Calculated properties

[DFT-HSE06] Mg1 O3 Ti1 (100) surface [#2], 5.0 Å thick: electron affinity = 1.6 eV